Calculated properties

- monoclinic lutetium niobate (P2/c, monoclinic), at 300 kelvin: r2SCAN κ_lat (a axis) 6.0 W/mK, lattice thermal conductivity along [010] 4.5 W/mK, LTC along the c-axis 6.5 W/mK
- orthorhombic AlGaO₃ (Pna2₁, orthorhombic): r2SCAN one-dimensional rms displacement of Ga atoms at 0 K 0.035 Å, one-dimensional rms displacement of Al atoms at 0 K 0.044 Å, one-dimensional rms displacement of O atoms at 0 K 0.051 Å